r2SCAN+rVV10 on rescaled rev-vdW-DF2 geometries gives substitutional Mg at a lattice site 0.7 Å below the stepped Ir(211) surface (remark: the same calculation in rev-vdW-DF2 missed its lab check on pure metals) a substitution energy (Mg taken from solid Mg, Ir returned to solid Ir) of -1.74 eV and a segregation energy (from the like site 4.6 Å deep, negative if this site is favored) of -1.12 eV.